Computed values

Sn₄Cu₂Ag (space group C2/m, no. 12) was studied in PET-OMat-S (machine-learned potential) (remark: without LO-TO splitting), where its highest zone-center phonon equals 144 cm-1.
MnMgO₂ (space group P2₁/m, no. 11) (shear strain of +1.5% between the [100] and [010] directions) was studied in DFT-r2SCAN, where its mean distance to the nearest neighbour equals 2.117 Å, its shortest distance from Mg to its first shell of neighbours equals 2.095 Å and its longest distance from Mg to its first shell of neighbours equals 2.158 Å.
Within MACE-MPA-0 (machine-learned potential), ordered Mg₀.₆₂₅Cd₀.₃₇₅ (space group Cmmm, no. 65) is found to have a volume of 21.9 Å³/atom.
Mn₂Co₂SrO₈ (space group R3̄, no. 148) was studied in PBE+U, where its lattice constant a equals 5.035 Å and its lattice constant c equals 21.70 Å.